First-principles data

compound; theory; remark; result
amorphous C:H (45 at.% H, ρ = 2.090 g/cm³); r2SCAN+rVV10; "a learned potential made the glass; the glass is under strong stress"; "harmonic vibrational heat capacity per unit mass at 500 K 1.68 J/(g K); harmonic vibrational heat capacity per unit mass at 600 K 1.96 J/(g K)"
amorphous Ti72Ta28 oxide; r2SCAN+rVV10; a learned potential made the glass; "harmonic vibrational heat capacity per unit mass at 100 K 0.181 J/(g K); harmonic vibrational heat capacity per unit mass at 150 K 0.285 J/(g K); harmonic vibrational heat capacity per unit mass at 200 K 0.368 J/(g K); harmonic vibrational heat capacity per unit mass at 250 K 0.431 J/(g K); harmonic vibrational heat capacity per unit mass at 300 K 0.478 J/(g K); harmonic vibrational heat capacity per unit mass at 400 K 0.540 J/(g K)"
amorphous arsenic-selenium (28 at.% As and 72 at.% Se); r2SCAN+rVV10; a learned potential made the glass; "harmonic vibrational heat capacity per unit mass at 500 K 0.315 J/(g K); harmonic vibrational heat capacity per unit mass at 600 K 0.316 J/(g K)"
amorphous Ta72Si21Ti7 oxide; r2SCAN+rVV10; a learned potential made the glass; "harmonic vibrational heat capacity per unit mass at 500 K 0.406 J/(g K); harmonic vibrational heat capacity per unit mass at 600 K 0.424 J/(g K)"
amorphous Ta₂₂.₁Y₉O₆₈.₈; r2SCAN+rVV10; a learned potential made the glass; "harmonic vibrational heat capacity per unit mass at 100 K 0.140 J/(g K); harmonic vibrational heat capacity per unit mass at 150 K 0.204 J/(g K); harmonic vibrational heat capacity per unit mass at 200 K 0.252 J/(g K); harmonic vibrational heat capacity per unit mass at 250 K 0.289 J/(g K); harmonic vibrational heat capacity per unit mass at 300 K 0.317 J/(g K); harmonic vibrational heat capacity per unit mass at 400 K 0.353 J/(g K)"
amorphous Si64C17N11O8 at 2.235 g/cm³; r2SCAN+rVV10; a learned potential made the glass; "harmonic vibrational heat capacity per unit mass at 100 K 0.246 J/(g K); harmonic vibrational heat capacity per unit mass at 150 K 0.417 J/(g K); harmonic vibrational heat capacity per unit mass at 200 K 0.557 J/(g K); harmonic vibrational heat capacity per unit mass at 250 K 0.665 J/(g K); harmonic vibrational heat capacity per unit mass at 300 K 0.749 J/(g K); harmonic vibrational heat capacity per unit mass at 400 K 0.862 J/(g K)"
amorphous Si₁₈.₅La₁₃.₁Al₄.₇O₆₃.₇; r2SCAN+rVV10; a learned potential made the glass; "harmonic vibrational heat capacity per unit mass at 500 K 0.599 J/(g K); harmonic vibrational heat capacity per unit mass at 600 K 0.629 J/(g K)"
amorphous Ta20Te80 oxide; r2SCAN+rVV10; a learned potential made the glass; "harmonic vibrational heat capacity per unit mass at 100 K 0.169 J/(g K); harmonic vibrational heat capacity per unit mass at 150 K 0.235 J/(g K); harmonic vibrational heat capacity per unit mass at 200 K 0.285 J/(g K); harmonic vibrational heat capacity per unit mass at 250 K 0.322 J/(g K); harmonic vibrational heat capacity per unit mass at 300 K 0.349 J/(g K); harmonic vibrational heat capacity per unit mass at 400 K 0.384 J/(g K)"
amorphous Si₁₇.₅Ba₁₁.₇B₇La₂.₇O₆₁.₂; r2SCAN+rVV10; a learned potential made the glass; "harmonic vibrational heat capacity per unit mass at 500 K 0.581 J/(g K); harmonic vibrational heat capacity per unit mass at 600 K 0.611 J/(g K)"
amorphous Zn78In22 oxide; r2SCAN+rVV10; a learned potential made the glass; "harmonic vibrational heat capacity per unit mass at 100 K 0.218 J/(g K); harmonic vibrational heat capacity per unit mass at 150 K 0.307 J/(g K); harmonic vibrational heat capacity per unit mass at 200 K 0.374 J/(g K); harmonic vibrational heat capacity per unit mass at 250 K 0.421 J/(g K); harmonic vibrational heat capacity per unit mass at 300 K 0.453 J/(g K); harmonic vibrational heat capacity per unit mass at 400 K 0.493 J/(g K)"
amorphous gallium-germanium-sulfur (16 at.% Ga, 50 at.% Ge and 34 at.% S); r2SCAN+rVV10; a learned potential made the glass; "harmonic vibrational heat capacity per unit mass at 100 K 0.242 J/(g K); harmonic vibrational heat capacity per unit mass at 150 K 0.315 J/(g K); harmonic vibrational heat capacity per unit mass at 200 K 0.355 J/(g K); harmonic vibrational heat capacity per unit mass at 250 K 0.378 J/(g K); harmonic vibrational heat capacity per unit mass at 300 K 0.392 J/(g K); harmonic vibrational heat capacity per unit mass at 400 K 0.406 J/(g K)"
amorphous Si₂₀.₆Zn₁₄.₈B₃.₅O₆₁.₂; r2SCAN+rVV10; a learned potential made the glass; "harmonic vibrational heat capacity per unit mass at 100 K 0.261 J/(g K); harmonic vibrational heat capacity per unit mass at 150 K 0.383 J/(g K); harmonic vibrational heat capacity per unit mass at 200 K 0.482 J/(g K); harmonic vibrational heat capacity per unit mass at 250 K 0.562 J/(g K); harmonic vibrational heat capacity per unit mass at 300 K 0.629 J/(g K); harmonic vibrational heat capacity per unit mass at 400 K 0.727 J/(g K)"